formula	case	theory	remark	result
oxygen vacancy in amorphous In–Ga–Zn–O (In:Ga:Zn = 2:1:1)	structure 1, 171 atoms per cell	HISS	a learned potential made the glass; not checked against measurements; corrected for the glass's own relaxation	percolation barrier for migration, referenced to the deepest site, charge +2 1.75 eV
H at an interstitial site in amorphous In-Ga oxide (In:Ga = 2:1 at. ratio)	mean across samples	HISS	a learned potential made the glass; the activation energy is too high, to judge by measurements	percolation barrier for migration, referenced to the deepest site, charge +1 1.44 eV